* bare Ru(0001), reaction [C2H5O]* + Ru(EtCp)(dmpd) → dmpd* + [C2H5O]Ru(EtCp) (Ru(EtCp)(dmpd) = (2,4-dimethylpentadienyl)(ethylcyclopentadienyl)ruthenium) at a full inhibitor layer of ethanol (bound by EtOH → C2H5O* + ½ H2; 5.7 per nm²), less one molecule per cell,, 1.57 nm² cell: optB88-vdW//r2SCAN+rVV10 (remark: not checked against measurements; from a constrained structure, not a true saddle) transition-state energy relative to the separated reactants 2.66 eV, activation barrier from the adsorbed state 3.44 eV
* Cu2O(100) with 5.6 bridging OH per nm² (a model of copper's native oxide), carrying the product of O-H* + CoCp2 → O-Co(C5H5)* + CpH, H2 adsorbed, supercell area 1.43 nm², p_gas = 10 Pa: transition-state theory on optB88-vdW//r2SCAN+rVV10 (remark: not checked against measurements; a bond of the adsorbed molecule is much longer than in the gas; the precursor's own reaction is doubtful) log10 θ_mol,eq (fractional, non-reactive) at 250 °C -9.1
* non-crystalline HfO2 with 6.7 surface OH groups per square nanometer, reaction [C7H8N]* + HfCl4 → Cl* + [C7H8N]HfCl3 at a full inhibitor layer of p-toluidine (bound by toluidine + OH* → C7H8N* + H2O; 4.2 per nm²), supercell area 1.19 nm², p_gas = 10 Pa: transition-state theory on r2SCAN+rVV10 (remark: not checked against measurements; an unconfirmed saddle; one patch of a glass that a learned potential made; with estimated vibrations) log10 of the site-normalized net reaction rate in s⁻¹ at 150 °C, with competing channels neglected -11.8, log10 of the site-normalized net reaction rate in s⁻¹ at 250 °C, with competing channels neglected -9.8, log10 of the site-normalized net reaction rate in s⁻¹ at 350 °C, with competing channels neglected -8.5
* non-crystalline InGaZnO4 with 6.9 surface OH groups per square nanometer, tricarbonyl(trimethylenemethane)ruthenium adsorbed on a full inhibitor layer of aniline (bound by aniline + OH* → C6H6N* + H2O; 4.3 per nm²), supercell area 1.16 nm², p_gas = 10 Pa: transition-state theory on rev-vdW-DF2//r2SCAN+rVV10 (remark: not checked against measurements; one patch of a glass that a learned potential made; the slab has a lower form; with estimated vibrations) log10 θ_mol,eq (fractional, non-reactive) at 250 °C -10.1
* bare (111) face of copper, reaction Al(iBu)3 → Al(iBu)2* + iBu* (Al(iBu)3 = triisobutylaluminium) at a full inhibitor layer of aniline (bound by aniline → C6H6N* + ½ H2; 5.4 per nm²), less one molecule per cell,, supercell area 1.48 nm², p_gas = 10 Pa: transition-state theory on rev-vdW-DF2//r2SCAN+rVV10 (remark: not checked against measurements; a surface atom is drawn up, over an unknown barrier; from a constrained structure, not a true saddle; the final products' energy is unknown; with estimated vibrations) log10 of the site-normalized net reaction rate in s⁻¹ at 150 °C, with competing channels neglected -22.3, log10 of the site-normalized net reaction rate in s⁻¹ at 250 °C, with competing channels neglected -18.5, log10 of the site-normalized net reaction rate in s⁻¹ at 350 °C, with competing channels neglected -15.9
* NiSi(010) (bare, space group Pnma, shortest axis b), reaction MoO2Cl2 → MoO2Cl* + Cl*, 1.13 nm² supercell: r2SCAN+rVV10 (remark: this method missed its lab check on barriers; a higher saddle may lie on the way; its electronic state is in doubt; the path was followed in a higher electronic state; the saddle may be that of another motion; the slab has a lower form) transition-state energy relative to the separated reactants -2.31 eV
* non-crystalline SiO2 with 4.1 surface OH groups per square nanometer, reaction [C7H5O2]* + Ru(tmm)(CO)3 → [C7H5O2]Ru(tmm)(CO)2* + CO (Ru(tmm)(CO)3 = tricarbonyl(trimethylenemethane)ruthenium) at a full inhibitor layer of benzoic acid (bound by PhCOOH + OH* → C7H5O2* + H2O; 3.4 per nm²), less one molecule per cell,, supercell area 1.45 nm², p_gas = 10 Pa: transition-state theory on optB88-vdW//r2SCAN+rVV10 (remark: not checked against measurements; an unconfirmed saddle; one patch of a glass that a learned potential made; the slab has a lower form; with estimated vibrations) E_a(from adsorbed state, 250 °C) in the Arrhenius rate law 1.70 eV, log10 k_fwd (k_fwd in s⁻¹, adsorbed reactant) at 250 °C -2.3, log10 k_r (reverse reaction, k_r in s⁻¹) at 250 °C 8.6, log10 of the reactive sticking probability at 250 °C -10.5
* amorphous Si2N2O functionalized with NH2 at 1.7/nm², OH at 3.4/nm² and NH at 3.4/nm², reaction O-[C3H9Si]* + Hf(NMe2)4 → O-Hf(NMe2)3* + [C3H9Si]NMe2 (Hf(NMe2)4 = tetrakis(dimethylamido)hafnium) at a full inhibitor layer of (dimethylamino)trimethylsilane (bound by SiMe3(NMe2) + H* → SiC3H9* + C2H7N; 2.5 per nm²), less one molecule per cell,, supercell area 1.18 nm², p_gas = 10 Pa: transition-state theory on rev-vdW-DF2//r2SCAN+rVV10 (remark: not checked against measurements; from a constrained structure, not a true saddle; its edge-sharing tetrahedra may be unusually reactive; one patch of a glass that a learned potential made; the slab has a lower form; with estimated vibrations) log10 of the site-normalized net reaction rate in s⁻¹ at 150 °C, with competing channels neglected -30.3, log10 of the site-normalized net reaction rate in s⁻¹ at 250 °C, with competing channels neglected -25.8, log10 of the site-normalized net reaction rate in s⁻¹ at 350 °C, with competing channels neglected -22.8
* H-terminated Si(110) (one H per top-layer Si atom), (cyclopentadienyl)tris(dimethylamido)hafnium adsorbed, supercell area 1.25 nm², p_gas = 10 Pa: transition-state theory on HSE06-D3(BJ)//r2SCAN+rVV10 (remark: not checked against measurements) log10 θ_mol,eq (fractional, non-reactive) at 250 °C -8.9
* non-crystalline TiO2 with 4.1 surface OH groups per square nanometer, reaction Ru(acac)2(CO)2 → Ru(acac)2(CO)* + CO (Ru(acac)2(CO)2 = bis(acetylacetonato)dicarbonylruthenium), 1.46 nm² supercell: optB88-vdW//r2SCAN+rVV10 (remark: r2SCAN+rVV10 missed its lab check on barriers; one patch of a glass that a learned potential made) transition-state energy relative to the separated reactants 0.10 eV, largest barrier from a minimum on the path itself 1.77 eV
* TiN(100) (clean surface), GaCl3 adsorbed on a full inhibitor layer of butanethiol (bound by BuSH → C4H9S* + ½ H2; 5.6 per nm²), less one molecule per cell,, 1.78 nm² supercell: optB88-vdW//r2SCAN+rVV10 (remark: not checked against measurements; the reference layer relaxed to a lower form) molecular adsorption energy (negative if bound) -0.60 eV
* bare (110) face of tungsten, HfCl4 adsorbed on a full inhibitor layer of (dimethylamino)dimethyl(3,3,3-trifluoropropyl)silane (bound by SiMe2(C2H4CF3)(NMe2) → SiC6H13NF3* + CH3*; 1.3 per nm²), less one molecule per cell,, 1.48 nm² supercell: r2SCAN+rVV10 minimum interatomic distance between Cl of the adsorbed molecule and W of the substrate surface 2.52 Å, minimum interatomic distance between Hf of the adsorbed molecule and W of the substrate surface 2.75 Å, vertical position of the precursor's Hf atom relative to the topmost non-hydrogen atom of the unperturbed layer, positive above -2.5 Å, net molecular charge in the adsorbed state (Bader partitioning) -0.77 e
* bare (110) face of tantalum, reaction HfCl4 → HfCl3* + Cl* at a full inhibitor layer of aniline (bound by aniline → C6H6N* + ½ H2; 2.4 per nm²), less one molecule per cell,, 1.23 nm² supercell: rev-vdW-DF2//r2SCAN+rVV10 (remark: not checked against measurements) transition-state energy relative to the separated reactants -2.41 eV, activation barrier from the adsorbed state 0.53 eV, ΔE_TS, inhibited minus uninhibited surface, each at its best site 0.42 eV, ΔE_r for forming the adsorbed products from the non-interacting reactants -2.42 eV
* H-passivated Si(110) surface, one H on each outermost Si atom, against amorphous SiO2 with an OH density of 4.1 per nm², initial uptake of tetrakis(ethylmethylamido)hafnium with no inhibitor, precursor gas at 10 Pa: transition-state theory on HSE06-D3(BJ)//r2SCAN+rVV10 (no better than guessing on published processes) (remark: r2SCAN+rVV10 missed its lab check on sticking probabilities; first steps on ideal surfaces, not a film's selectivity; one patch of a glass that a learned potential made; the slab has a lower form; this approach missed its lab check on selectivity; uptake on H-terminated Si(110) may be too high; uptake on SiO2 may be too high) uptake-rate ratio, H-terminated Si(110) over SiO2, as log10, at 150 °C -5.5, uptake-rate ratio, H-terminated Si(110) over SiO2, as log10, at 250 °C -5.7, uptake-rate ratio, H-terminated Si(110) over SiO2, as log10, at 350 °C -5.8
* β-Si3N4(0001) (surface groups per nm²: 6.0 Si-H, 6.0 NH), reaction Si-H* + MoCl5 → Si-Cl* + MoHCl4, 1.50 nm² supercell: optB88-vdW//r2SCAN+rVV10 (remark: not checked against measurements) ΔE_r for forming the adsorbed products from the non-interacting reactants -0.76 eV, reaction energy from the separated reactants to the separated products -0.21 eV, energy cost of desorbing the volatile by-product 0.55 eV
* bare amorphous Al2O3, reaction Ru(dmbd)(CO)3 → Ru(dmbd)(CO)2* + CO (Ru(dmbd)(CO)3 = tricarbonyl(2,3-dimethylbutadiene)ruthenium), 1.11 nm² cell: r2SCAN+rVV10 (remark: this method missed its lab check on barriers; one patch of a glass that a learned potential made) activation barrier from the adsorbed state 1.18 eV, transition-state energy relative to the separated reactants -0.06 eV
* AlN(0001), with NH2 on three in four of the top Al atoms and NH3 on the rest, carrying the product of RuCpEt(CO)2 → Ru(C5H5)Et(CO)* + CO, reaction Ru(C5H5)Et(CO)* + H2 → RuHEt(CO)* + CpH, supercell area 1.00 nm², p_gas = 10 Pa: transition-state theory on optB88-vdW//r2SCAN+rVV10 (remark: not checked against measurements; other bonds change too; the polar slab has an unscreened field; the precursor's own reaction is doubtful; with estimated vibrations) log10 of the site-normalized net reaction rate in s⁻¹ at 150 °C, with competing channels neglected -8.0, log10 of the site-normalized net reaction rate in s⁻¹ at 250 °C, with competing channels neglected -5.5, log10 of the site-normalized net reaction rate in s⁻¹ at 350 °C, with competing channels neglected -4.0, log10 of the site-normalized net reaction rate in s⁻¹ at 450 °C, with competing channels neglected -3.0
* model of the native oxide film on cobalt, wurtzite CoO(0001) with bridging OH at a surface density of 5.7 nm⁻², tetrakis(dimethylamido)hafnium adsorbed on a full inhibitor layer of butylphosphonic acid (bound by BuPO3H2 → PC4H10O3* + H*; 2.8 per nm²), 1.40 nm² supercell: HSE06-D3(BJ)//r2SCAN+rVV10 (remark: not checked against measurements) molecular adsorption energy (negative if bound) -1.01 eV
* hydroxylated monoclinic ZrO2 (-111) surface with a bridging OH density of 4.5 nm⁻², reaction C2H5O* + H2O → EtOH + OH* at a full inhibitor layer of ethanol (bound by EtOH + OH* → C2H5O* + H2O; 4.5 per nm²), 1.33 nm² supercell: optB88-vdW//r2SCAN+rVV10 (remark: r2SCAN+rVV10 missed its lab check on layers' densities and losses) ΔE_r for forming the adsorbed products from the non-interacting reactants -0.31 eV
* bare (0001) face of cobalt, reaction [C4H9O3P]H* + MoCl5 → [C4H9O3P]MoCl4* + HCl at a full inhibitor layer of butylphosphonic acid (bound by BuPO3H2 → PC4H10O3* + ½ H2; 5.4 per nm²), less one molecule per cell,, supercell area 1.47 nm², p_gas = 10 Pa: transition-state theory on r2SCAN+rVV10 (remark: not checked against measurements; an upper limit; each molecule is taken to wait as the bound ion; from a constrained structure, not a true saddle; the adsorbed precursor is ionized, so this holds only at about one per cell; the top may be a constrained point on the way into the layer; with estimated vibrations) E_a(from adsorbed state, 400 °C) in the Arrhenius rate law 1.05 eV, log10 of the forward prefactor in s⁻¹ at 400 °C, with the adsorbed state as the initial state 12.5, log10 k_fwd (k_fwd in s⁻¹, adsorbed reactant) at 400 °C 4.6
* bare (111) face of iridium, MoCl5 adsorbed on a full inhibitor layer of aniline (bound by aniline → aniline*; 1.3 per nm²), 1.59 nm² supercell: r2SCAN+rVV10 (remark: not checked against measurements) molecular adsorption energy (negative if bound) -4.45 eV
* bare (110) face of molybdenum, AlCl3 adsorbed, supercell area 1.12 nm², p_gas = 10 Pa: transition-state theory on optB88-vdW//r2SCAN+rVV10 (remark: not checked against measurements) log10 θ_mol,eq (fractional, non-reactive) at 250 °C 0.0
* amorphous MoO3 with 4.1 OH per nm² (a model of molybdenum's native oxide), bis(ethylcyclopentadienyl)ruthenium adsorbed on a full inhibitor layer of 3-hexyne (bound by hexyne + H* → C6H11*; 2.7 per nm²), 1.46 nm² cell, gas at 10 Pa: transition-state theory on optB88-vdW//r2SCAN+rVV10 (remark: not checked against measurements; one patch of a glass that a learned potential made; with estimated vibrations) log10 θ_mol,eq (fractional, non-reactive) at 250 °C -6.2
* hydroxylated hexagonal La2O3(0001), with 10.0 OH per nm², reaction [C6H6N]* + HfCl4 → Cl* + [C6H6N]HfCl3 at a full inhibitor layer of aniline (bound by aniline + OH* → C6H6N* + H2O; 3.3 per nm²), less one molecule per cell,, 1.20 nm² cell: HSE06-D3(BJ)//r2SCAN+rVV10 (remark: not checked against measurements; the slab has a lower form; the surface has many forms, and lower ones may exist) reaction energy from the separated reactants to the separated products -0.34 eV
* clean ruthenium (0001) versus OH-terminated amorphous HfO2 (6.7 OH/nm²), initial uptake of methoxo(methyl)bis(methylcyclopentadienyl)hafnium with no inhibitor, precursor gas at 10 Pa: transition-state theory on r2SCAN+rVV10 (no better than guessing on published processes) (remark: this method missed its lab check on sticking probabilities; first steps on ideal surfaces, not a film's selectivity; one patch of a glass that a learned potential made; this approach missed its lab check on selectivity; uptake on HfO2 may be too low; uptake on Ru(0001) may be too high) orders of magnitude by which uptake on Ru(0001) is faster than on HfO2 at 250 °C 2.6, orders of magnitude by which uptake on Ru(0001) is faster than on HfO2 at 350 °C 3.3
* non-crystalline RuO2 skin on Ru(0001) carrying 3.8 OH groups per nm² (native oxide of ruthenium, modelled), inhibitor layer of 3-hexyne (bound by hexyne → C6H10*), 1.57 nm² supercell: optB88-vdW//r2SCAN+rVV10 (remark: r2SCAN+rVV10 missed its lab check on layers' densities and losses; its electronic state is in doubt; one more molecule would fit; one patch of a glass that a learned potential made) reaction energy per newly adsorbed molecule as the surface density rises from 0 to 0.6 molecules/nm² -3.19 eV